DFT results

formula & functional & remark & thermochemical threshold energy at 0 K [eV] \\
\hline
gas-phase ion-pair formation e⁻ + Ti(OMe)4(OMe2) → Ti(OMe)3(OMe2)⁺ + OCH3⁻ + e⁻ & ωB97M-V//ωB97X-D3(BJ) & not checked against measurements & 7.37 \\